With rev-vdW-DF2, we obtain for Ir(acac)(CO) adsorbed on Al/Ir-terminated IrAl(110) (acac: acetylacetonate) an internal Ir-O bond length of the adsorbate of 2.06 Å, a length of the longest C-O bond within the adsorbed species of 1.41 Å and a length of the longest Ir-C bond within the adsorbed species of 2.18 Å.